Calculated properties

Compound & Space group & Theory & Shear modulus G [GPa] & Young's modulus (Y) [GPa] \\
\hline
PbSb2O6-type strontium metaantimonate & P-31m, trigonal & r2SCAN+rVV10 & 52 & 133 \\
MgCdTe2 & I-42d & r²SCAN & 14 & 37 \\
EuOs2 & Fd-3m, cubic & r²SCAN & 50 & 138 \\
Rh8Hg3Zn3Sn2 & Pm-3m, cubic & r²SCAN & 57 & 154 \\
Cu3Ga & Pm-3m, cubic & r²SCAN & 44 & 121 \\
YPd2Cd & Fm-3m, cubic & r²SCAN & 26 & 72 \\
AcF3 & P63/m & r²SCAN & 18 & 49 \\
LiGaH4 (lithium tetrahydridogallate) & Cc, monoclinic & r²SCAN & 2.9 & 7 \\
Co2Pt8As & P4/mmm & r²SCAN & 63.7 & 174 \\
CdInGaS4 & R3m & r2SCAN+rVV10 & 17 & 44 \\
PtIn & P213, cubic & PBE & 29.2 & 82 \\
A15 Ta3Sb & - & PBE & 83 & 216 \\